Simulation summary

When Te₁₂Th₇ in P6̄, hexagonal is calculated with r2SCAN+rVV10, the E_form is -1.46 eV/atom.

When InS₃Y in P2₁/m, monoclinic is calculated with HSEsol, the calculated minimum vertical gap between the valence and conduction bands is 3.01 eV, the calculated band gap with SOC is 2.98 eV and the mass density is 3.68 g/cm^3.